First-principles data

At the optPBE-vdW level, Ti3VPd8 in C2/m (remark: doubtful: it includes the strain energy of another functional's geometry) shows a formation energy of -0.53 eV per atom.
According to LDA, tin-site antimony (site 1 of 2) in MoReS8Sn2 in P1 (site fraction 1/6) (remark: doubtful: it includes the strain energy of another functional's geometry) has a substitution energy of 0.43 eV.